{"formula": "Li2InBi", "sg": "Fm-3m", "xc": "r2SCAN+rVV10", "magnetic moment per atom [μB per atom]": 0.00}
{"formula": "2H-CuAlO2", "case": "neutral O vacancy (V_O), O-rich conditions", "xc": "HSE06", "formation energy E_f [eV]": 5.84}
{"formula": "Ti2PTe2", "sg": "No. 166", "xc": "r2SCAN+D4", "bulk modulus [GPa]": 42}
{"formula": "CuPdSe2", "sg": "No. 12", "xc": "r2SCAN+rVV10", "volume [Å³ per atom]": 19.5}